DFT results

r2SCAN on r2SCAN+rVV10 geometries predicts that a surface Al atom (bonded to 3 N, and to F of the adsorbate; 4.4 Å below the adsorbate-free surface's top heavy atom) beside reacted CF2 (split into C (on Al and N) and 2 × F (on Al)) on AlN(0001), with three F for every four top Al atoms (coverage 1.00 per nm²) (remark: the slab has an unscreened polarization field; other products may be lower) has a Bader charge of Al (ground state) of 2.42 e and a Bader charge of Al (with the core hole, counting its charge) of 2.75 e. r2SCAN gives an aluminum atom occupying a zirconium lattice site adjacent to a tungsten atom occupying a hafnium lattice site in ordered Hf0.5Zr0.5O2 (space group Pc) (polar orthorhombic phase, Hf and Zr in alternate (001) planes, charge +1, atom: Al with 6 O at 1.90 to 2.10 Å, part of the defect) a Bader charge of Al (ground state) of 2.52 e. r2SCAN predicts that a titanium atom occupying an aluminum lattice site in AlAs (charge +1, atom: Al with 4 As at 2.45 to 2.50 Å, 4.0 Å from the defect) has a Bader charge of Al (ground state) of 1.99 e and a change in the Bader charge of Al (from the perfect crystal) of 0.00 e. r2SCAN predicts that cleavage through a sheet of Al on Co sites in the (111) plane of CoSi2 (space group Fm-3m) (fluorite-type structure, 2.05 Al per nm² or 1 per 4 primitive cells of the plane, neutral cell, cut between atomic planes 1.53 Å apart, with Si outermost on both sides, with Al on the relaxed surface after cleaving) has a Bader charge of Al of 1.66 e, a shortest Al-Si distance of 2.411 Å and a height of Al above the outermost host atom of -0.07 Å. r2SCAN predicts that an aluminum atom occupying an yttrium lattice site adjacent to a hafnium atom occupying an yttrium lattice site in C-type Y2O3 (charge +1, on the Y site with 6 O at 2.25 to 2.33 Å and the Y site with 6 O at 2.28 Å, atom: Al with 4 O at 1.81 to 1.91 Å, part of the defect) has a Bader charge of Al (ground state) of 2.47 e. r2SCAN predicts that an interstitial hydrogen atom adjacent to an interstitial hydrogen atom in rhombohedral AlLaO3 (space group R-3c) (charge +2, atom: Al with 6 O at 1.82 to 2.03 Å, 2.0 Å from the defect) has a Bader charge of Al (ground state) of 2.51 e and a change in the Bader charge of Al (from the perfect crystal) of -0.01 e. r2SCAN predicts that an extra Al atom in amorphous HfAl2O5 (charge +3, mean over cells) (remark: a learned potential made the glass) has a Bader charge of Al (at the start of migration) of 2.58 e, a net spin moment (at the start of migration) of 0.0 μB, a distance from Al to its nearest atom (at the start of migration) of 1.76 Å and a strain energy of the glass (at the start of migration) of 5.81 eV. r2SCAN predicts that Al on Zr's site at the coherent twin boundary through the cations on (111) in cubic ZrN (space group Fm-3m) has a Bader charge of Al (on the site nearest the fault plane) of 2.35 e, a distance from Al to its nearest atom (on the site nearest the fault plane) of 2.09 Å, a Bader charge of Al (far from the fault) of 2.51 e, a distance from Al to its nearest atom (far from the fault) of 2.14 Å and a relaxation volume (far from the fault) of -6.0 Å³. r2SCAN predicts that an yttrium atom occupying an aluminum lattice site adjacent to the oxygen vacancy in alpha-Al2O3 (space group R-3c) (charge 0, atom: Al with 5 O at 1.84 to 2.01 Å, 1.9 Å from the defect) (remark: the vacancy's electrons may be shared out unevenly) has a Bader charge of Al (ground state) of 1.42 e and a change in the Bader charge of Al (from the perfect crystal) of -1.09 e. r2SCAN on r2SCAN+rVV10 geometries predicts that a surface Al atom (bonded to 9 Al, and to Cl of the adsorbate; 0.1 Å above the adsorbate-free surface's top heavy atom) beside reacted Si2Cl6 (split into Cl5Si2 (on Al) and Cl (on Al)) on Al(111) (clean surface) (coverage 0.91 per nm²) (remark: other products may be lower) has a Bader charge of Al (ground state) of 0.33 e and a Bader charge of Al (with the core hole, counting its charge) of -0.98 e. r2SCAN predicts that Al on Si's site next to S on O's site in α-quartz SiO2 (space group P3221) (charge +3, atom: Al with 4 O at 1.65 to 1.89 Å, part of the defect) has a Bader charge of Al (ground state) of 2.49 e. r2SCAN predicts that an Al atom (bonded to 1 O at 1.84 Å and 8 Ti at 2.67 to 3.21 Å; bonded to the added O; 4.1 Å into the electrode from the electrode's outer plane) at interstitial O (4.0 Å into the electrode from the electrode's outer plane) in a stack of a-HfO2 between two Ti3AlC(001) contacts (remark: one small model of the interface; the stack's own moments are left out) has a Bader charge of Al (ground state) of -0.48 e.